{"compound": "an isolated pair of neutral F and Lu atoms", "system": "lowest electronic state found, positive if the Lu end is positive", "method": "scalar-relativistic r2SCAN", "μ at 0.2 Å separation [D]": 1.22, "μ at 0.25 Å separation [D]": 1.20, "μ at 0.3 Å separation [D]": 0.44, "μ at 0.35 Å separation [D]": -1.42, "μ at 0.4 Å separation [D]": -0.20, "μ at 0.45 Å separation [D]": 1.11}
{"compound": "free pair of neutral strontium and technetium atoms", "system": "positive sign corresponds to δ+ on Tc, lowest electronic state obtained", "method": "scalar-relativistic r2SCAN", "μ at 2.2 Å separation [D]": -4.32, "μ at 2.4 Å separation [D]": -3.72}
{"compound": "gaseous IrCl2Br", "system": "name: bromodichloroiridium", "method": "ωB97M-V without VV10//ωB97X-D3(BJ)", "dipole moment [D]": 0.61}
{"compound": "gaseous Sn(vinyl)4", "system": "name: tetravinyltin", "method": "ωB97M-V without VV10//ωB97X-D3(BJ)", "dipole moment [D]": 0.07}
{"compound": "gaseous Se(NMe2)2", "system": "name: bis(dimethylamido)selenium", "method": "ωB97M-V without VV10//ωB97X-D3(BJ)", "dipole moment [D]": 1.77}
{"compound": "gaseous [Cu(NEt2)]2", "method": "PBE0-D3(BJ)", "dipole moment [D]": 0.09, "highest occupied molecular orbital (HOMO) energy [eV]": -5.05, "calculated ε_LUMO − ε_HOMO [eV]": 3.85, "zero-point correction [kJ/mol]": 727.9, "S°(298 K) [J/(mol K)]": 553, "harmonic ν̃ of the most intense IR band [cm-1]": 2957}
{"compound": "gaseous MgCp2(NH3)", "method": "PBE0-D3(BJ)", "dipole moment [D]": 4.63, "highest occupied molecular orbital (HOMO) energy [eV]": -5.69, "calculated ε_LUMO − ε_HOMO [eV]": 4.90, "zero-point correction [kJ/mol]": 537.7, "S°(298 K) [J/(mol K)]": 473, "harmonic ν̃ of the most intense IR band [cm-1]": 782}
{"compound": "gaseous FeF(CO)", "system": "name: carbonylfluoroiron", "method": "ωB97M-V without VV10//ωB97X-D3(BJ)", "dipole moment [D]": 2.83}